Simulation summary

one-shot HSE06 on r2SCAN+rVV10 orbitals and geometries gives a free-standing HfO2 slab (parent phase: polar orthorhombic Pca21, orientation: (101), cation layers: 7) (polar axis [001], no adsorbates) (remark: not checked against measurements; includes the effect of the field from its faces' net charge; it may have no barrier to the lower form; only metastable) a slab energy in excess of the bulk crystal divided by the total area of both surfaces of 1.903 J m⁻² and an excess energy over the monoclinic bulk crystal (space group P21/c) of 689.4 meV per cation.
HSE06 on r2SCAN geometries predicts that an O atom (bonded to 4 In; 3.05 Å from the defect) at an O vacancy holding two H (charge +2; as one H on metal and a hydroxyl; the missing O was bonded to 4 In; nearest metals In at 2.0 Å, In at 2.1 Å, In at 2.7 Å, In at 2.8 Å and In at 3.8 Å) in amorphous In2O3 (a-In2O3) (remark: such values missed their lab check; a learned potential made the glass; the sign means little, as η is near 1) has a ¹⁷O quadrupole coupling constant (C_Q) of -2.38 MHz.
ωB97M-V without VV10//ωB97X-D3(BJ) gives gaseous Ir(O2CH) (name: (formato)iridium) (remark: not checked against measurements; a ground state's spin is unsure) a mean static electronic polarizability volume α′ of 8.35 Å3.
r2SCAN meta-GGA gives an O atom (bonded to 2 In and 1 Ga; 2.82 Å from the defect) at interstitial H (charge -1; as a hydroxyl; nearest metals In at 2.4 Å, In at 2.4 Å, In at 2.5 Å, In at 2.9 Å and Ga at 3.0 Å) in amorphous In-Ga-Zn oxide (In:Ga:Zn = 4:1:1) (remark: not checked against measurements; a learned potential made the glass; metals trap two of the electrons, and in HSE06 such forms are almost never as stable as charge +1; includes a lasting rearrangement of the glass; without the cell's charged background, about 0.2 eV higher per unit of positive charge; with the core hole its sign may differ) an O 1s binding energy shift in the initial-state approximation, relative to the O mean in the pristine film of 0.07 eV and an initial-state chemical shift of the O 1s XPS binding energy from the same atom's defect-free value of -0.29 eV.
harmonic transition-state theory on rev-vdW-DF2 predicts that the reaction Ir(Cp)* + H* → Ir* + CpH* on Ir(111) (remark: this method missed its lab check on barriers; the saddle is only one stage's, and another may be higher; DFT didn't follow the whole path) has a base-10 logarithm of the per-site forward rate constant in s⁻¹ at 200 °C and unit coverages of -14.8, a base-10 logarithm of the per-site forward rate constant in s⁻¹ at 300 °C and unit coverages of -10.2, a base-10 logarithm of the per-site forward rate constant in s⁻¹ at 400 °C and unit coverages of -6.9 and a log10(k_rev/s⁻¹) at 300 °C, per site at unit coverages of 0.8.
harmonic transition-state theory on rev-vdW-DF2 predicts that the surface reaction SiHCl_ads → SiH_ads + Cl_ads on single-crystal Cu(111) (remark: this method missed its lab check on barriers) has a log10 of the forward rate constant in s⁻¹ at 200 °C of 9.5, a log10 of the forward rate constant in s⁻¹ at 300 °C of 10.0, a log10 of the forward rate constant in s⁻¹ at 400 °C of 10.3 and a log10(k_rev/s⁻¹) at 300 °C, per site at unit coverages of 9.8.
scalar-relativistic r2SCAN gives an isolated pair of neutral F and Cu atoms (lowest electronic state found) an E(HOMO) at a distance of 1 Å of -6.04 eV, an E(HOMO) at a distance of 1.1 Å of -6.11 eV, an E(HOMO) at a distance of 1.2 Å of -6.13 eV, an E(HOMO) at a distance of 1.3 Å of -6.12 eV, an E(HOMO) at a distance of 1.4 Å of -6.10 eV and an E(HOMO) at a distance of 1.5 Å of -6.07 eV.
r2SCAN+rVV10 predicts that antipolar orthorhombic (Pbca) ZrO2 with In on 6.25% of the cation sites and compensating vacancies on 1.56% of the O sites (stress-free, one quasi-random Zr30In2O63 cell) has a V per cation of 33.81 Å3.
HSE06 on r2SCAN geometries gives an O atom (bonded to 4 In; 3.55 Å from the defect) at interstitial H (charge +1; as a hydroxyl; nearest metals Zn at 2.1 Å, Zn at 2.4 Å, In at 2.6 Å, In at 2.7 Å and Zn at 2.7 Å) in a-InZnO (In:Zn = 1:3) (remark: such values missed their lab check; a learned potential made the glass; includes a lasting rearrangement of the glass) a ¹⁷O quadrupole coupling constant (C_Q) of -2.34 MHz.
rev-vdW-DF2 on r2SCAN+rVV10 geometries predicts that one Co atom on free-standing monolayer 1H-WS2 with two neighbouring S vacancies in the upper face (remark: not checked against measurements) has a permeation barrier through the sheet from the upper side, relative to the adsorption site where the atom lands of 3.06 eV and a permeation barrier through the sheet from the lower side, relative to the adsorption site where the atom lands of 1.76 eV.
HISS gives oxygen vacancy near the interface of (0001)-oriented GaN with Al2O3 (2.7 Å into the amorphous Al2O3 from interface 1, the Ga face, (0001), of GaN against Al2O3, total charge +1, reaction: H in the O vacancy → the vacancy + H on a nearby anion) (remark: one path at one site in one model; not checked against measurements) a forward barrier height of 2.34 eV, a reverse barrier of 0.79 eV and a reaction energy of 1.55 eV.
PW6B95-D3(BJ)//ωB97X-D3(BJ) (ωB97X-V for some structures) gives the gas-phase oxidative addition Ru(C6H6) + H2 → RuH2(C6H6) (remark: the same calculation in ωB97M-V missed its lab check on activation energies; DFT didn't confirm the whole path) a TS enthalpy at 298 K vs. separated reactants (triplet path, step 2 of 2) of -43.8 kJ mol⁻¹.
r2SCAN meta-GGA predicts that Pb substituting for Ag at the unstable stacking fault for 1/6[11-2] slip on (111) in cubic Ag [Fm-3m] has a Q_Bader(Pb), site nearest the fault plane of 0.23 e, a shortest interatomic distance from Pb at the site adjacent to the fault plane (closest site) of 2.919 Å, a Q_Bader(Pb), far from the fault of 0.23 e, a shortest bond length of Pb in the bulk-like region away from the fault of 2.967 Å and a ΔV_rel at a site remote from the fault plane of 10.3 Å3.
DFT (PBEsol) gives Ba-doped monoclinic HfO2 (P21/c) with Ba on 3.12% of cation sites and charge-compensating vacancies on 1.56% of O sites (epitaxially strained to the (111) plane of the polar phase at +3% biaxial strain, in its own lowest-energy orientation, single Hf31BaO63 SQS) (remark: not checked against measurements) a shortest cell edge in the pseudocubic setting of 4.968 Å, a middle pseudocubic lattice parameter of 5.147 Å and a largest of the three pseudocubic cell lengths of 5.331 Å.
r2SCAN with HSE06 band edges gives Cl_i in rutile GeO2 (under the most favourable growth conditions for the dopant, Δμ_Cl = -1.2 eV relative to the elemental phase) (remark: a lower state may be missing; not checked against measurements) an E_f(q = +2, EF = E_VBM) of 6.13 eV, an E_f(q = +1, EF = E_VBM) of 7.36 eV, an E_f(q = -1, EF = E_VBM) of 13.77 eV and an E_form (EF at midgap) of 9.24 eV.
r2SCAN+rVV10 predicts that the reaction C2H5O* + H* → EtOH at a full inhibitor layer of ethanol (bound by EtOH + OH* → C2H5O* + H2O; 5.4 per nm²) on amorphous Al2O3 with 7.2 OH per nm² (1.11 nm² cell) (remark: one patch of a glass that a learned potential made; the slab has a lower form) has a H–O separation at the saddle point for the bond that forms of 1.23 Å, an O–H separation at the saddle point for the bond that breaks of 1.20 Å, an O–Al separation at the saddle point for the bond that breaks of 1.93 Å, a lower bound on the imaginary frequency of the transition state of 829 cm⁻¹ and a ZPE correction to Ea of -0.10 eV.
DD-r2SCAN gives C_N in w-AlN (spin-polarized, total moment 2 μB at charge state +1 and 1 μB at charge state 0) (remark: from an extrapolated curve; such barriers missed their lab check, and real ones can be far lower) a classical activation energy for hole capture at charge 0, from the CC diagram of 0.06 eV.
r2SCAN meta-GGA predicts that an O atom (neighbours Ga at 1.79 Å (which has 4 O), Zn at 1.91 Å (4 O), In at 2.16 Å (4 O); 3.14 Å from the defect) at an O vacancy holding one H (charge -1; as H on metal; the missing O was bonded to 1 In and 2 Ga; nearest metals Ga at 1.8 Å, Ga at 1.8 Å, In at 2.1 Å, Ga at 3.6 Å and Ga at 3.6 Å) in amorphous mixed oxide of indium, gallium and zinc in the atomic proportions 2:3:1 (remark: such values missed their lab check; a learned potential made the glass; it may ionize in a larger cell; metals trap two of the electrons, and in HSE06 such forms are almost never as stable as charge +1) has a ¹⁷O quadrupole coupling constant (C_Q) of -3.86 MHz and an EFG asymmetry parameter η of 0.34.
optB88-vdW//rev-vdW-DF2 gives C2H4* on Si-terminated CoSi2(111) (remark: the same calculation in rev-vdW-DF2 missed its lab check) an adsorption energy ΔE_ads (exothermic negative) of -0.63 eV and a formation energy (reference species: CH4(g), H2(g)) of 1.69 eV.
ωB97M-V//ωB97X-D3(BJ) gives the removal of one hydrogen atom from an isolated HfHCl molecule to leave HfCl (remark: not checked against measurements; spin-contaminated) a BDE(0 K) of 2.88 eV.
r2SCAN with spin–orbit coupling + Boltzmann transport gives PdCd [P4/mmm] (remark: the same calculation in r2SCAN missed its lab check) an a-axis phonon-limited resistivity at 673 K of 10.3 μΩ·cm, a phonon-limited electrical resistivity along c at 673 K of 5.29 μΩ·cm and an orientationally averaged phonon-limited resistivity at 673 K of 7.82 μΩ·cm.
r2SCAN+rVV10 predicts that a short-circuited Pt(111)/wurtzite Ga0.67Sc0.33N(0001)/Pt(111) capacitor (8 cation layers, ordered zigzag chains of the minority cation, mismatch taken up by straining the fcc Pt, abrupt interfaces, no domain walls) (remark: not checked against measurements) has an internal electric field along the film normal (positive along the polarization) of 1.5 MV/cm.
B3LYP-D4/C-PCM predicts that the second transition state in the aqueous cleavage of the Si-O bond of Si(OH)2-O in the ring Si(OH)2O(SiH2O)2 (a cluster model of strained SiO2) by water (helped by H3PO4) (3 further explicit waters, etchant at 1 mol/L, associative path; at this point: H transfer) has a Si(central)–O(leaving) bond length of 1.660 Å and a magnitude of the imaginary frequency ν‡ of 438 cm⁻¹.
DFT-LDA gives a stack of MoSe2, WSe2 and WSe2 (bottom to top) in AbA BcB CbC stacking (stacking written from the bottom layer up, anion sites capitalized, lattice mismatch fully accommodated by strain) (remark: not checked against measurements) a VBM relative to the vacuum level above of -5.135 eV and a conduction band edge with respect to the vacuum level above the slab of -4.147 eV.
HSE06 on r2SCAN geometries predicts that a Ga atom (neighbours O at 1.81, 1.83 and 1.84 Å; nearest metal Ga at 2.77 Å; 1.84 Å from the defect) with the most spin in its sphere at an O vacancy (charge +1; the missing O was bonded to 1 In and 2 Ga; nearest metals Ga at 1.8 Å, Ga at 1.8 Å, In at 2.5 Å, Ga at 3.0 Å and Zn at 3.2 Å) in amorphous In-Ga-Zn oxide (In:Ga:Zn = 1:3:2) (remark: not checked against measurements; a learned potential made the glass; this method's Ga and In couplings were 30 to 70% too small in two measured radicals; the isotropic part lacks core polarization; this form is never the stable one in HSE06) has a ⁶⁹Ga isotropic hyperfine coupling constant of 974 MHz, a principal hyperfine parameter Aii(⁶⁹Ga), smallest by absolute value of 904 MHz, a ⁶⁹Ga HFC tensor principal value of intermediate magnitude of 911 MHz and a principal ⁶⁹Ga hyperfine coupling constant of largest magnitude of 1107 MHz.
r2SCAN+rVV10 gives (111)-oriented polar orthorhombic Hf0.5Zr0.5O2 (space group Pca2_1) between short-circuited (0001)-oriented ruthenium electrodes (6 cation planes thick, ordered alloy, hcp Ru strained to fit the film, abrupt single-domain model, polarization counted from cubic fluorite, with Nb in place of all the outermost cations and 1/2 O added for each outermost cation at its top interface, polarized toward the top interface, at the interface that the polarization points away from) (remark: not checked against measurements; the film became distorted at an interface) a number of contacts from film Hf to electrode Ru, normalized by interface area of 15.5 per nm², a shortest Hf(film)–Ru(electrode) distance of 3.00 Å and a mean contact distance d(Hf_film–Ru_electrode) of 3.43 Å.
B2GP-PLYP-D3(BJ)//ωB97X-D3(BJ) gives the gas-phase EI fragmentation pathway NbOF + e⁻ → NbF + O⁺ + 2e⁻ (remark: not checked against measurements) a thermochemical threshold at 0 K of 21.35 eV.
r2SCAN+rVV10//rev-vdW-DF2 predicts that the CHCHCHCHCCHC* + O* → CCHCHCHCCHC* + OH* step on the (111) surface of Ni (remark: not checked against measurements) has a reaction energy E_rxn, non-interacting separate adsorbates of -0.05 eV.
HSE06 + Boltzmann transport with a constant mean free path predicts that η-phase (Nb3Ni2Si) (crystal structure from r2SCAN) (remark: the same calculation in r2SCAN missed its lab check; may not be converged) has an ordinary RH (295 K, B → 0) of -5.43 ×10⁻¹⁰ m³/C.
transition-state theory on r2SCAN+rVV10 predicts that the reaction Mo(CO)6 → MoC6O6(NH2)* (in which the surface's Si-N bond parts, with what it took from the surface in brackets) at a full inhibitor layer of acetic acid (bound by AcOH + NH2* → C2H3O2* + NH3; 4.3 per nm²), less one molecule per cell, on NH2/NH-terminated amorphous Si3N4 (4.3 NH2/nm², 4.3 NH/nm²) (supercell area 1.16 nm², p_gas = 10 Pa) (remark: not checked against measurements; its edge-sharing tetrahedra may be unusually reactive; one patch of a glass that a learned potential made; the slab has a lower form; with estimated vibrations) has a base-10 logarithm of the Arrhenius A factor for reaction from the adsorbed precursor state in s⁻¹ at 250 °C of 12.2 and a log10 of the first-order rate constant for reaction of the adsorbed species, in s⁻¹, at 250 °C of -2.8.
r2SCAN meta-GGA predicts that Mg_Ta in anosovite-type Ta3N5 (8f position, CN = 6 (N), average neighbour distance 2.09 Å) (remark: this charge state isn't settled) has a Mg–N nearest-neighbour bond length for charge +1 of 2.03 Å, a Mg off-site displacement, q = +1 of 0.21 Å, a Mg–N nearest-neighbour bond length for charge 0 of 2.03 Å and a Mg off-site displacement, q = 0 of 0.21 Å.
PBEsol on HSE06 geometries predicts that B_Si-F_i in quartz (SiO2) [P3_221] (charge -1, spin 1/2, about C1 symmetry, nucleus: O with 2 Si at 1.66 to 1.84 Å, part of the defect and with the most spin) has a ¹⁷O Fermi contact term of -7.49 MHz, an A_dip(¹⁷O) (A∥ = A_iso + 2A_dip) of -81.1 MHz and an atomic spin population (Voronoi partitioning) of 0.496 electrons.